First-principles data

* tetragonal Zr-Pd compound ZrPd$_{3}$ (space group I4/mmm, No. 139): PET-OMat-S (machine-learned potential) shear modulus (Hill average) 64.58 GPa, Young's modulus (Hill average) 171.0 GPa, elastic constant C11 216.9 GPa, elastic constant C12 131.7 GPa, elastic constant C13 135.0 GPa, elastic constant C33 219.4 GPa
* orthorhombic Rb-Zn-Pb-Sn compound Rb$_{4}$Zn$_{2}$PbSn (space group Amm2, No. 38): MACE-MPA-0 (machine-learned potential) shear modulus (Hill average) 5.14 GPa, Young's modulus (Hill average) 13.24 GPa, Poisson's ratio (Hill average) 0.288, longitudinal speed of sound in a polycrystal 2.063 km/s, transverse speed of sound in a polycrystal 1.125 km/s, elastic Debye temperature 108.5 K
* Li₂IrI₅Br (space group Cm, monoclinic): r2SCAN+D3(BJ) shear modulus (Hill average) 5.15 GPa, Young's modulus (Hill average) 14.01 GPa, Poisson's ratio (Hill average) 0.359
* MnFeCo2Ni6 (space group P21/m): MEAM (force field) shear modulus (Hill average) 81.34 GPa, Young's modulus (Hill average) 213.7 GPa, highest zone-centre vibration of the computed cell 306.1 cm⁻¹, energy of mixing from MnFe3Ni6 and MnCo3Ni6 in the P21/m structure -7.272 meV/atom, Poisson's ratio (Hill average) 0.313, longitudinal speed of sound in a polycrystal 5.904 km/s
* MnAs2F12 (space group P-1): rVV10 shear modulus (Hill average) 12.81 GPa, Young's modulus (Hill average) 32.00 GPa, largest spin moment on one atom 4.340 μB, Poisson's ratio (Hill average) 0.249
* monoclinic Pd-Pt-Cu compound Pd$_{5}$PtCu$_{4}$ (space group P2/m, No. 10): EAM (force field) shear modulus (Hill average) 45.35 GPa, Young's modulus (Hill average) 125.0 GPa, highest zone-centre vibration of the computed cell 236.7 cm⁻¹, energy of mixing from Pt3Cu2 and Pd3Cu2 in the R-3m structure 11.75 meV/atom, Poisson's ratio (Hill average) 0.378, longitudinal speed of sound in a polycrystal 4.421 km/s
* GaAlNAs (space group Pmn21): PET-MAD-S 1.6 (machine-learned potential) shear modulus (Hill average) 65.30 GPa, Young's modulus (Hill average) 165.0 GPa, Poisson's ratio (Hill average) 0.263, Vickers hardness (empirical estimate) 9.861 GPa, longitudinal speed of sound in a polycrystal 6.397 km/s, transverse speed of sound in a polycrystal 3.627 km/s
* monoclinic Ca$_{2}$Mg$_{2}$Ag$_{3}$Au$_{5}$In$_{4}$ (space group Cm, No. 8): PET-OMat-S (machine-learned potential) shear modulus (Hill average) 15.45 GPa, Young's modulus (Hill average) 42.60 GPa, highest zone-centre vibration of the computed cell 247.1 cm⁻¹, Poisson's ratio (Hill average) 0.379, longitudinal speed of sound in a polycrystal 2.899 km/s, transverse speed of sound in a polycrystal 1.281 km/s
* trigonal potassium vanadium chloride (KV$_{2}$Cl$_{6}$) (space group P$\bar{3}$1m, No. 162): SevenNet-0 (machine-learned potential) shear modulus (Hill average) 7.04 GPa, Young's modulus (Hill average) 18.51 GPa, elastic constant C11 33.04 GPa, elastic constant C12 14.23 GPa, elastic constant C13 11.18 GPa, elastic constant C33 18.46 GPa
* monoclinic indium aluminum phosphide (In$_{3}$Al$_{2}$P$_{5}$) (space group C2, No. 5): MACE-MPA-0+D3(BJ) (machine-learned potential) shear modulus (Hill average) 37.15 GPa, Young's modulus (Hill average) 97.81 GPa, Poisson's ratio (Hill average) 0.316, Vickers hardness (empirical estimate) 5.610 GPa, longitudinal speed of sound in a polycrystal 5.941 km/s, transverse speed of sound in a polycrystal 3.080 km/s
* Zr3S2Se4 (space group C2/m): SevenNet-0+D3(BJ) (machine-learned potential) shear modulus (Hill average) 17.59 GPa, Young's modulus (Hill average) 44.11 GPa, Poisson's ratio (Hill average) 0.253
* cubic scandium aluminum oxide (Sc$_{6}$Al$_{2}$O) (space group Fm$\bar{3}$m, No. 225): SevenNet-0 (machine-learned potential) shear modulus (Hill average) 36.76 GPa, Young's modulus (Hill average) 98.27 GPa, elastic constant C11 128.2 GPa, elastic constant C12 86.32 GPa, elastic constant C44 53.55 GPa, Poisson's ratio (Hill average) 0.337